Relaxed structures from a DFT study of an adlayer of acac on Pt(111)

They can include metastable forms and reference structures, such as a clean host or a free molecule. Learned potentials proposed many of the starting structures, and made any amorphous part.

A slab (C55H77O22Pt100), relaxed in rev-vdW-DF2 with the first 50 atoms held:
254
Lattice="13.9799 0 0 -6.99 12.107 0 0 0 27.5" pbc="T T F"
Pt 0 0 6
Pt 2.796 0 6
Pt 5.592 0 6
Pt 8.388 0 6
Pt 11.184 0 6
Pt -1.398 2.421 6
Pt 1.398 2.421 6
Pt 4.194 2.421 6
Pt 6.99 2.421 6
Pt 9.786 2.421 6
Pt -2.796 4.843 6
Pt 0 4.843 6
Pt 2.796 4.843 6
Pt 5.592 4.843 6
Pt 8.388 4.843 6
Pt -4.194 7.264 6
Pt -1.398 7.264 6
Pt 1.398 7.264 6
Pt 4.194 7.264 6
Pt 6.99 7.264 6
Pt -5.592 9.686 6
Pt -2.796 9.686 6
Pt 0 9.686 6
Pt 2.796 9.686 6
Pt 5.592 9.686 6
Pt 0 1.614 8.283
Pt 2.796 1.614 8.283
Pt 5.592 1.614 8.283
Pt 8.388 1.614 8.283
Pt 11.184 1.614 8.283
Pt -1.398 4.036 8.283
Pt 1.398 4.036 8.283
Pt 4.194 4.036 8.283
Pt 6.99 4.036 8.283
Pt 9.786 4.036 8.283
Pt -2.796 6.457 8.283
Pt 0 6.457 8.283
Pt 2.796 6.457 8.283
Pt 5.592 6.457 8.283
Pt 8.388 6.457 8.283
Pt -4.194 8.878 8.283
Pt -1.398 8.878 8.283
Pt 1.398 8.878 8.283
Pt 4.194 8.878 8.283
Pt 6.99 8.878 8.283
Pt -5.592 11.3 8.283
Pt -2.796 11.3 8.283
Pt 0 11.3 8.283
Pt 2.796 11.3 8.283
Pt 5.592 11.3 8.283
Pt 1.38 0.83 10.518
Pt 4.206 0.804 10.525
Pt 6.991 0.804 10.519
Pt 9.783 0.802 10.533
Pt 12.571 0.787 10.487
Pt 2.769 3.242 10.526
Pt 8.413 3.211 10.533
Pt 11.181 3.218 10.505
Pt 5.586 3.255 10.524
Pt -1.372 5.65 10.529
Pt 6.969 5.643 10.533
Pt 9.781 5.654 10.519
Pt -2.824 8.059 10.535
Pt -4.235 10.49 10.502
Pt 0.027 3.256 10.561
Pt 1.385 5.706 10.563
Pt 4.2 5.653 10.551
Pt -0.01 8.12 10.585
Pt 2.762 8.089 10.606
Pt 5.575 8.066 10.557
Pt 8.398 8.054 10.581
Pt 4.184 10.438 10.619
Pt 6.968 10.425 10.614
Pt -1.394 10.528 10.581
Pt 1.396 10.477 10.598
Pt 2.763 0.003 12.746
Pt 13.934 0.002 12.742
Pt 12.561 2.425 12.734
Pt -2.858 9.693 12.739
Pt 11.182 0.018 12.783
Pt 8.364 0.058 12.778
Pt 4.142 2.438 12.751
Pt 6.968 2.461 12.756
Pt 8.345 4.827 12.767
Pt 11.191 4.826 12.76
Pt 2.754 4.872 12.785
Pt -1.441 7.241 12.774
Pt 6.929 7.249 12.786
Pt 4.151 7.273 12.821
Pt 5.527 0.084 12.917
Pt 1.355 2.402 12.906
Pt 9.779 2.458 12.895
Pt 5.523 4.827 12.938
Pt -0.017 4.863 12.914
Pt 9.739 7.164 12.924
Pt 1.382 7.304 12.946
Pt -0.139 9.709 12.94
Pt 8.384 9.69 12.906
Pt 5.545 9.694 13.031
Pt 2.733 9.768 13.01
H 7.519 7.594 14.707
H 0.993 11.874 14.759
O 6.026 0.747 14.879
O 10.275 2.407 14.919
H -1 2.934 14.889
H -1.51 7.702 14.948
O -5.003 9.413 14.896
O 1.606 2.267 14.959
H 4.042 2.894 14.98
H 8.534 4.429 14.999
H -2.051 4.7 15.035
O 5.793 4.865 15.016
O 9.895 6.67 14.991
H -2.84 8.902 15.03
O -0.239 10.024 14.991
H 7.072 11.219 14.985
H -5.352 12.044 15.011
H 9.721 0.29 15.081
H 13.086 1.184 15.107
H 3.063 4.378 15.075
H 3.435 6.802 15.12
O 0.952 7.438 15.131
O 5.538 9.225 15.082
O 2.637 9.684 15.105
H 4.887 11.713 15.119
H 7.59 2.937 15.206
O 0.463 4.9 15.211
H -3.008 11.398 15.245
H 3.238 0.898 15.495
C 1.832 11.925 15.503
C -0.713 2.143 15.609
C 3.771 3.742 15.65
C -1.986 8.473 15.594
C -6.032 11.425 15.62
C 8.328 3.594 15.709
C 7.622 7.14 15.723
H 6.952 6.277 15.786
C 3.948 0.165 15.915
C 0.727 2.221 15.934
C 9.57 2.829 15.945
C -1.028 9.546 15.909
C -5.337 10.168 15.908
C 5.281 0.801 15.954
C 5.002 4.478 15.981
C 9.029 6.756 15.967
C 2.173 10.558 15.953
C -1.759 5.017 16.052
C 1.61 7.151 16.145
C -0.298 5.065 16.18
H -2.149 6.029 16.205
C 3.056 6.903 16.153
C 5.296 9.903 16.176
C 4.981 11.356 16.161
H 8.439 0.438 16.322
H 7.292 7.891 16.446
H 12.641 2.216 16.501
H 3.261 3.379 16.541
H -2.388 8.022 16.507
H -6.301 11.951 16.535
H 7.909 3.985 16.64
H 3.577 7.748 16.631
H 4.067 11.56 16.722
H 5.746 11.911 16.711
H -2.223 4.384 16.82
H 3.283 6.031 16.774
H -3.4 12.003 16.914
H 6.815 1.853 17.006
C 5.812 1.435 17.076
C 1.216 2.124 17.228
C 10.038 2.479 17.203
C -4.961 9.772 17.185
C -0.962 10.125 17.178
H 10.903 1.818 17.254
C 5.37 4.763 17.299
C 9.473 6.482 17.266
H -0.155 7.534 17.318
H -4.313 8.904 17.286
C 2.19 10.225 17.317
H -0.371 11.032 17.287
H 2.287 1.98 17.373
H -3.471 6.21 17.437
C 0.78 6.961 17.417
H 5.614 8.148 17.381
C 5.382 9.213 17.388
H 6.34 5.226 17.479
C 0.383 5.423 17.502
H 1.319 4.845 17.58
H 2.652 9.278 17.581
O 8.323 0.122 18.301
C 5.184 1.463 18.387
O 3.317 4.284 18.44
C -1.624 9.632 18.366
C -5.408 10.405 18.412
C 1.902 11.123 18.415
C 0.434 2.13 18.453
O -0.782 2.393 18.511
C 9.487 2.896 18.477
C 4.513 4.643 18.463
C 8.672 6.608 18.464
O 7.457 6.881 18.468
O -2.196 8.525 18.46
O -6.165 11.385 18.463
O 4.006 1.123 18.595
O 8.502 3.643 18.614
C 1.469 7.353 18.745
C 5.269 9.856 18.685
C -0.467 5.248 18.787
O -1.664 5.459 18.785
O 5.019 11.059 18.848
O 2.665 7.206 18.921
H 6.571 2.839 19.317
H 10.8 1.497 19.521
C 6.048 1.9 19.541
H 1.739 0.909 19.631
H 0.501 9.022 19.562
H -4.051 9.174 19.605
C -1.576 10.525 19.587
H -0.673 11.148 19.609
H -2.435 11.215 19.556
H 6.852 1.161 19.684
C 1.217 1.867 19.719
C 10.223 2.411 19.707
H 6.22 8.199 19.722
C -4.947 9.792 19.718
H 1.994 2.636 19.843
C 5.104 5.08 19.786
H 6.2 5.075 19.793
C 9.391 6.397 19.779
H -3.59 6.852 19.771
H -0.445 7.567 19.781
C 0.581 7.952 19.796
C 2.308 10.71 19.816
H 9.513 5.314 19.928
C 5.447 8.959 19.895
H 2.676 9.681 19.887
H 10.944 3.194 19.997
H 1.349 4.859 19.956
H 4.764 6.11 19.971
C 0.257 4.889 20.059
H 4.501 8.422 20.072
H 8.218 9.16 20.101
H 3.12 11.379 20.133
H 5.438 1.991 20.447
H -0.108 3.898 20.356
H -4.782 10.596 20.45
H 9.506 2.272 20.526
H -1.655 9.917 20.497
H 1.462 10.861 20.502
H 0.537 1.84 20.579
H 4.699 4.446 20.587
H 8.779 6.796 20.598
H 1.052 7.849 20.781
H 5.675 9.576 20.773
H -0.047 5.586 20.85

A slab (C55H77O22Pt100), relaxed in rev-vdW-DF2 with the first 50 atoms held:
254
Lattice="13.9799 0 0 -6.99 12.107 0 0 0 27.5" pbc="T T F"
Pt 0 0 6
Pt 2.796 0 6
Pt 5.592 0 6
Pt 8.388 0 6
Pt 11.184 0 6
Pt -1.398 2.421 6
Pt 1.398 2.421 6
Pt 4.194 2.421 6
Pt 6.99 2.421 6
Pt 9.786 2.421 6
Pt -2.796 4.843 6
Pt 0 4.843 6
Pt 2.796 4.843 6
Pt 5.592 4.843 6
Pt 8.388 4.843 6
Pt -4.194 7.264 6
Pt -1.398 7.264 6
Pt 1.398 7.264 6
Pt 4.194 7.264 6
Pt 6.99 7.264 6
Pt -5.592 9.686 6
Pt -2.796 9.686 6
Pt 0 9.686 6
Pt 2.796 9.686 6
Pt 5.592 9.686 6
Pt 0 1.614 8.283
Pt 2.796 1.614 8.283
Pt 5.592 1.614 8.283
Pt 8.388 1.614 8.283
Pt 11.184 1.614 8.283
Pt -1.398 4.036 8.283
Pt 1.398 4.036 8.283
Pt 4.194 4.036 8.283
Pt 6.99 4.036 8.283
Pt 9.786 4.036 8.283
Pt -2.796 6.457 8.283
Pt 0 6.457 8.283
Pt 2.796 6.457 8.283
Pt 5.592 6.457 8.283
Pt 8.388 6.457 8.283
Pt -4.194 8.878 8.283
Pt -1.398 8.878 8.283
Pt 1.398 8.878 8.283
Pt 4.194 8.878 8.283
Pt 6.99 8.878 8.283
Pt -5.592 11.3 8.283
Pt -2.796 11.3 8.283
Pt 0 11.3 8.283
Pt 2.796 11.3 8.283
Pt 5.592 11.3 8.283
Pt 1.409 0.824 10.532
Pt 4.225 0.797 10.529
Pt 6.999 0.805 10.506
Pt 9.799 0.803 10.522
Pt 12.596 0.793 10.508
Pt 0.029 3.224 10.544
Pt 2.782 3.23 10.52
Pt 8.435 3.218 10.526
Pt 11.201 3.207 10.534
Pt 5.596 3.257 10.522
Pt -1.385 5.654 10.51
Pt 1.401 5.689 10.549
Pt 4.205 5.653 10.54
Pt 6.978 5.655 10.532
Pt 9.794 5.665 10.529
Pt 5.583 8.089 10.544
Pt -4.213 10.504 10.518
Pt -2.818 8.07 10.556
Pt 0.003 8.09 10.592
Pt 2.767 8.085 10.601
Pt 8.399 8.091 10.569
Pt -1.376 10.515 10.599
Pt 1.387 10.464 10.592
Pt 4.179 10.461 10.591
Pt 6.989 10.462 10.627
Pt 8.402 0.042 12.746
Pt 7.017 2.443 12.733
Pt 2.815 0.047 12.787
Pt 0.017 0.072 12.799
Pt 11.21 0.058 12.78
Pt -1.337 2.432 12.821
Pt 4.195 2.441 12.763
Pt -2.744 4.83 12.772
Pt 0.015 4.822 12.821
Pt 2.804 4.83 12.794
Pt 8.397 4.836 12.757
Pt -1.431 7.214 12.788
Pt 4.205 7.271 12.784
Pt 6.953 7.292 12.777
Pt -2.831 9.71 12.768
Pt 5.598 0.058 12.919
Pt 1.438 2.451 12.944
Pt 9.826 2.47 12.899
Pt 5.615 4.814 12.909
Pt 9.71 7.239 12.898
Pt 2.734 9.742 12.946
Pt 5.596 9.765 12.945
Pt 1.435 7.197 12.957
Pt -0.122 9.633 12.955
Pt -5.56 9.773 12.959
H 1.116 11.585 14.665
H 7.064 6.74 14.768
H -1.141 7.23 14.812
O 6.105 0.742 14.871
O 9.841 2.172 14.948
H -2.342 4.149 14.857
H 3.807 7.637 14.926
H 4.194 11.762 14.862
H 3.916 2.491 14.95
H 8.033 4.407 14.969
O 5.43 4.938 14.977
O 9.704 6.875 14.954
O 1.176 7.117 15.012
O 5.526 9.516 14.986
O -4.875 9.606 14.961
O 2.733 9.612 15.022
O -0.21 9.737 15.028
H 7.262 11.375 14.991
H 3.601 0.175 15.057
H 7.215 2.845 15.21
H 10.04 4.897 15.22
H -2.633 8.203 15.226
O 1.368 2.318 15.27
H 1.657 0.2 15.493
H 3.71 5.938 15.454
H 7.297 8.356 15.495
H 12.654 0.334 15.595
H 9.328 0.397 15.609
C 10.833 4.258 15.621
C -1.652 7.861 15.591
H -2.571 10.814 15.588
C 7.431 3.816 15.701
H 3.502 4.045 15.685
H -0.298 4.797 15.658
C 7.421 7.289 15.684
C 1.632 11.667 15.653
C 3.481 6.97 15.755
C -6.013 11.52 15.828
C 4.848 11.73 15.767
C 10.27 2.93 15.925
C 3.556 2.965 15.892
C 8.835 6.941 15.933
C -0.829 9.036 15.938
C -2.788 11.852 15.886
C 5.459 0.507 15.984
C 6.181 4.538 15.977
C 2.03 7.086 15.998
C -5.227 10.29 16.02
C 5.323 10.342 15.981
C 2.3 10.395 15.96
O -1.217 2.412 16.112
C 2.189 2.518 16.181
H 0.873 11.92 16.395
H -2.716 4.726 16.508
H 6.773 7 16.517
H -1.827 7.22 16.464
H 11.298 0.007 16.639
H 8.005 3.651 16.618
H 4.067 7.211 16.648
H 4.267 2.809 16.706
C -0.109 4.462 16.69
H -6.518 11.844 16.739
C -0.447 3.012 16.845
H -3.328 11.853 16.834
H 0.933 4.664 16.969
C 5.98 0.973 17.188
H 6.915 1.534 17.168
C 10.053 2.46 17.219
C 9.326 6.651 17.204
C 5.58 9.814 17.246
H 9.47 1.548 17.344
C 5.737 4.837 17.26
H -3.608 6.37 17.297
H 0.39 7.003 17.342
C 1.473 7.067 17.282
H 5.906 8.775 17.309
H -4.084 9.004 17.261
C -0.743 9.493 17.253
C -4.752 9.865 17.257
C 2.563 9.99 17.286
H -0.731 5.032 17.398
H 4.796 5.373 17.363
H 3.081 9.052 17.447
H -0.25 10.451 17.419
C 1.811 2.258 17.635
H 2.177 1.227 17.841
H -0.083 1.192 17.892
C 0.275 2.227 17.94
O 2.863 4.325 18.267
C 10.55 3.063 18.438
O -1.812 7.702 18.436
C -1.243 8.812 18.43
O 1.705 11.91 18.389
C 5.411 0.722 18.501
O 11.331 4.03 18.479
C 6.407 4.524 18.502
C 8.601 6.793 18.451
C 2.185 7.042 18.549
O 7.463 7.288 18.54
C -5.01 10.494 18.535
C 5.495 10.534 18.504
C 2.248 10.79 18.451
C 2.557 3.195 18.602
O 7.489 3.911 18.595
O 5.158 11.726 18.602
O 4.314 0.164 18.71
O 3.405 7.256 18.678
O -5.664 11.543 18.696
C -0.027 2.775 19.358
H -3.785 8.973 19.53
H 6.641 2.155 19.577
O 0.147 3.952 19.622
H 4.651 5.126 19.647
H -3.583 6.403 19.623
H 0.315 6.508 19.57
H 6.787 9.2 19.584
H 7.13 0.483 19.743
C 6.244 1.137 19.691
H 10.182 1.339 19.692
C 10.077 2.432 19.729
C 9.306 6.311 19.699
C -1.031 9.534 19.742
C 5.827 9.711 19.725
H 9.004 2.65 19.843
C 5.735 5.015 19.766
H 9.063 5.243 19.821
C 1.351 6.79 19.786
H 5.091 8.899 19.836
H 2.935 9.227 19.835
C -4.439 9.82 19.763
H 0.002 9.891 19.826
C 2.617 10.273 19.825
H -1.68 10.423 19.773
H 12.584 1.27 20.019
C 2.889 2.659 19.972
H 6.149 6.014 19.981
H 2.511 1.644 20.141
H 3.984 2.637 20.064
H 3.437 10.903 20.199
H -3.888 10.579 20.336
H 0.264 0.955 20.425
C -0.48 1.768 20.367
H 1.828 5.986 20.363
H 1.366 7.695 20.414
H -5.268 9.467 20.393
H 1.771 10.428 20.509
H 5.652 1.039 20.61
H 10.634 2.857 20.572
H 5.986 4.348 20.602
H 8.921 6.854 20.572
H -1.273 8.868 20.578
H 5.843 10.343 20.621
H 2.506 3.356 20.73
H -0.626 2.249 21.34

A slab (C55H77O22Pt100), relaxed in rev-vdW-DF2 with the first 50 atoms held:
254
Lattice="13.9799 0 0 -6.99 12.107 0 0 0 27.5" pbc="T T F"
Pt 0 0 6
Pt 2.796 0 6
Pt 5.592 0 6
Pt 8.388 0 6
Pt 11.184 0 6
Pt -1.398 2.421 6
Pt 1.398 2.421 6
Pt 4.194 2.421 6
Pt 6.99 2.421 6
Pt 9.786 2.421 6
Pt -2.796 4.843 6
Pt 0 4.843 6
Pt 2.796 4.843 6
Pt 5.592 4.843 6
Pt 8.388 4.843 6
Pt -4.194 7.264 6
Pt -1.398 7.264 6
Pt 1.398 7.264 6
Pt 4.194 7.264 6
Pt 6.99 7.264 6
Pt -5.592 9.686 6
Pt -2.796 9.686 6
Pt 0 9.686 6
Pt 2.796 9.686 6
Pt 5.592 9.686 6
Pt 0 1.614 8.283
Pt 2.796 1.614 8.283
Pt 5.592 1.614 8.283
Pt 8.388 1.614 8.283
Pt 11.184 1.614 8.283
Pt -1.398 4.036 8.283
Pt 1.398 4.036 8.283
Pt 4.194 4.036 8.283
Pt 6.99 4.036 8.283
Pt 9.786 4.036 8.283
Pt -2.796 6.457 8.283
Pt 0 6.457 8.283
Pt 2.796 6.457 8.283
Pt 5.592 6.457 8.283
Pt 8.388 6.457 8.283
Pt -4.194 8.878 8.283
Pt -1.398 8.878 8.283
Pt 1.398 8.878 8.283
Pt 4.194 8.878 8.283
Pt 6.99 8.878 8.283
Pt -5.592 11.3 8.283
Pt -2.796 11.3 8.283
Pt 0 11.3 8.283
Pt 2.796 11.3 8.283
Pt 5.592 11.3 8.283
Pt 4.172 0.801 10.533
Pt 6.984 0.81 10.519
Pt 9.811 0.807 10.529
Pt 8.359 3.215 10.535
Pt 6.948 5.647 10.502
Pt -2.796 8.068 10.519
Pt -0.004 8.066 10.534
Pt 2.784 8.051 10.487
Pt 5.574 8.094 10.518
Pt 8.399 8.068 10.524
Pt -4.201 10.519 10.523
Pt -1.374 10.475 10.533
Pt 1.395 10.482 10.505
Pt 6.962 10.507 10.526
Pt 1.403 0.81 10.552
Pt 12.569 0.863 10.562
Pt -0.035 3.247 10.606
Pt 2.778 3.223 10.557
Pt 5.601 3.212 10.581
Pt 11.173 3.276 10.586
Pt -1.401 5.634 10.598
Pt 1.386 5.595 10.618
Pt 4.171 5.582 10.614
Pt 9.789 5.685 10.581
Pt 4.221 10.52 10.561
Pt 8.323 4.849 12.738
Pt 4.147 7.266 12.743
Pt 6.955 7.266 12.746
Pt 2.774 9.689 12.734
Pt 13.936 0.029 12.785
Pt 1.353 2.43 12.821
Pt 4.131 2.406 12.787
Pt 9.74 2.397 12.775
Pt -1.424 7.322 12.778
Pt 1.394 7.281 12.783
Pt -2.82 9.724 12.755
Pt 8.334 9.702 12.751
Pt -1.443 12.09 12.766
Pt 1.403 12.089 12.761
Pt 11.165 0.019 12.913
Pt 6.94 2.32 12.924
Pt -1.416 2.46 12.947
Pt 5.586 4.848 12.907
Pt 11.041 4.864 12.94
Pt 9.718 7.347 12.916
Pt -0.008 9.721 12.895
Pt 5.548 9.666 12.906
Pt -4.265 12.091 12.937
Pt -0.067 4.925 13.009
Pt 2.746 4.851 13.03
H 4.72 2.761 14.707
H -1.817 7.028 14.755
H 9.674 2.848 14.947
O 6.185 4.57 14.897
O -3.768 8.011 14.879
O 0.488 9.671 14.92
H 3.192 10.203 14.891
O 2.995 0.017 15.015
O 7.091 1.819 14.991
H 8.34 4.045 15.029
O 10.938 5.177 14.991
H 4.269 6.361 14.992
H 5.817 7.2 15.026
O 5.799 9.527 14.959
H -5.755 10.158 14.986
H -1.262 11.686 14.999
H 2.143 11.977 15.045
H 0.648 1.971 15.119
O 12.139 2.592 15.132
O 2.734 4.387 15.082
O -0.166 4.844 15.105
H 2.077 6.874 15.105
H -0.081 7.559 15.078
H 3.301 8.45 15.095
H -6.724 11.648 15.072
O 11.65 0.054 15.215
H 8.172 6.546 15.238
H -2.2 10.188 15.204
C -0.978 7.083 15.499
H 7.424 8.152 15.484
C 9.196 3.619 15.593
C 5.142 6.572 15.63
C 3.479 9.406 15.605
C 4.819 2.299 15.72
C -1.465 10.849 15.708
C -6.021 11.009 15.651
H 4.145 1.438 15.776
C 10.15 4.694 15.909
C 5.848 5.319 15.912
C 8.133 7.42 15.908
C 4.919 9.482 15.933
C -0.22 10.089 15.945
C 6.223 1.908 15.965
C -0.633 5.719 15.951
C -4.516 8.06 15.952
C -4.787 11.74 15.981
C 9.43 0.175 16.063
C -1.18 2.31 16.145
C 2.171 6.521 16.149
C 10.892 0.221 16.186
H 9.041 1.185 16.234
C 0.268 2.071 16.152
C 2.491 5.069 16.172
H -1.366 7.703 16.316
H 4.489 3.047 16.446
H 8.796 3.166 16.506
H 4.867 7.09 16.547
H 2.851 9.473 16.495
H 7.446 10.652 16.544
H 0.785 2.918 16.63
H -1.888 11.237 16.638
H 1.256 6.726 16.708
H 2.934 7.082 16.697
H 0.502 1.2 16.772
H 1.982 11.638 16.826
H 7.771 7.152 16.905
H -2.992 9.119 17.01
C -3.992 8.694 17.077
C 6.229 4.921 17.187
C 10.214 5.273 17.177
C 5.405 9.385 17.228
C 0.248 9.742 17.203
C 6.662 1.627 17.264
H 11.037 2.691 17.322
H 6.881 4.056 17.283
C -0.614 5.389 17.316
H -3.18 6.184 17.286
H 1.117 9.087 17.256
C -4.415 12.025 17.297
H 7.695 1.343 17.436
C 11.973 2.118 17.419
H 2.819 3.324 17.388
C 2.582 4.388 17.388
H 6.475 9.238 17.374
H 3.544 0.382 17.474
C 11.576 0.581 17.506
H 12.513 0.002 17.583
H -0.147 4.445 17.583
O -1.481 7.391 18.295
C 9.558 4.775 18.366
C 5.783 5.548 18.417
C -0.906 6.29 18.412
C -4.623 8.713 18.387
O -6.461 11.537 18.45
C 5.864 1.762 18.462
O 4.652 2.05 18.467
O 8.992 3.665 18.46
O 5.02 6.523 18.474
C 4.62 9.395 18.451
O 3.406 9.666 18.505
C -0.307 10.155 18.477
C -5.268 11.905 18.466
O 8.184 8.359 18.594
O -1.299 10.894 18.612
C -1.316 2.513 18.745
C 2.468 5.039 18.681
C 10.729 0.407 18.793
O 9.532 0.619 18.794
O 2.21 6.241 18.836
O -0.12 2.365 18.92
H -3.229 10.089 19.311
H 1.019 8.771 19.524
C -3.764 9.16 19.542
H -2.288 4.183 19.553
H 7.138 4.305 19.602
C 9.605 5.667 19.587
H -3.473 6.29 19.61
H 8.746 6.356 19.556
H 5.901 8.157 19.634
H 3.428 3.391 19.724
C 6.251 4.935 19.721
H -2.97 8.413 19.702
C 5.398 9.125 19.719
C 0.432 9.678 19.708
C 2.319 0.246 19.782
H 3.414 0.209 19.795
C 6.579 1.54 19.778
H 7.594 1.957 19.764
H 10.753 2.726 19.785
C 11.777 3.115 19.795
C -0.495 5.883 19.814
H 6.188 9.881 19.84
H 6.659 0.455 19.938
H 2.013 1.292 19.94
C 2.656 4.152 19.896
H -0.12 4.858 19.888
H 12.548 0.011 19.956
H 1.144 10.47 19.999
C 11.457 0.049 20.064
H 1.711 3.615 20.085
H 5.431 4.317 20.117
H 0.312 6.56 20.127
H 6.434 5.741 20.446
H -4.381 9.267 20.442
H 4.096 11.169 20.368
H 9.526 5.058 20.497
H -1.342 6.031 20.501
H -0.285 9.532 20.526
H 5.985 1.97 20.594
H 4.717 9.114 20.578
H -5.099 11.751 20.595
H -1.729 3.021 20.779
H 2.89 4.777 20.767
H 11.162 0.752 20.853
